Simulation summary

Task: estimate the DFT-HSE06 result for a C_O center in cristobalite-type BPO4.
Answer: charge-state transition level (+2/+1) referenced to the VBM 2.13 eV, charge-state transition level (+2/+1) under the CBM 7.39 eV, charge-state transition level (+1/0) referenced to the VBM 3.07 eV, donor ionization energy (+1/0) 6.44 eV, acceptor ionization energy (0/-1) 5.45 eV and charge-state transition level (0/-1) under the CBM 4.06 eV

Q: What does r2SCAN on a learned potential's paths give for Sr migration by the vacancy mechanism in Sr5NbN5 (Pbcm) (charge: 2, path: the easiest)?
A: The E_m is 1.00 eV.